Compound & Symmetry & Case & Theory & V/N [Å3/atom] \\
\hline
cubic Rb2Pb2O3 & I213 & - & r2SCAN+rVV10 & 23.2 \\
cubic CuSn2 & Fm-3m & - & PBEsol & 21.7 \\
trigonal Ca2MgO3 & P-3m1 & - & PBE0 & 12.2 \\
orthorhombic CoNiSi & Pnma & - & r2SCAN & 10.6 \\
monoclinic Rb3GdBr6 & C2 & - & r2SCAN+rVV10 & 43.1 \\
orthorhombic LuMg2Ir & Cmcm & - & r2SCAN & 20.6 \\
monoclinic Ti40Si32B & P2 & NM calculation & r2SCAN & 14.9 \\
rhombohedral Ca3PbFe12Ti16O48 & R3 & - & r2SCAN+U & 10.5 \\